* 4H-silicon carbide, defect pair of a C self-interstitial and a Mg dopant on a Si site, k-type Si site, M = 0 μB (q = +2), M = 1 μB (q = +1), metastable structure at q = +2: DD-r2SCAN (remark: it has rearranged away from the named sites; the same atoms are lower as another defect; such values missed their lab check) emission linewidth at 0 K for electron capture by the +2 charge state 0.44 eV